| Compound | Case | Theory | Remark | Result |
|---|---|---|---|---|
| the reaction Ru(C2H5)Cl(CO)3* → Ru(C2H4)Cl(CO)3* + H* on Ru(0001) | - | harmonic transition-state theory on r2SCAN+rVV10//rev-vdW-DF2 | the same calculation in rev-vdW-DF2 missed its lab check on barriers; a ligand is bound by another atom than usual; further bonds break past the saddle | log10(k1/s⁻¹), forward step, T = 200 °C 3.6; log10(k1/s⁻¹), forward step, T = 300 °C 5.2; log10(k1/s⁻¹), forward step, T = 400 °C 6.3; log10 of the site-normalized backward rate constant in s⁻¹ at unit coverages, 300 °C -1.6 |
| H2(ads) → 2 H(ads) on Mo(110) with 7.1 preadsorbed F atoms per nm² | 1.12 nm² cell | harmonic transition-state theory on optB88-vdW//rev-vdW-DF2 | the same calculation in rev-vdW-DF2 missed its lab check on clean surfaces' barriers; the layer rearranges into a higher form than its reference, and a lower one may exist; the saddle has no imaginary mode on a rigid slab; the saddle is mainly another motion than the bond's breaking | log10(k1/s⁻¹), forward step, T = 200 °C 12.1; log10(k1/s⁻¹), forward step, T = 300 °C 12.3; log10(k1/s⁻¹), forward step, T = 400 °C 12.4 |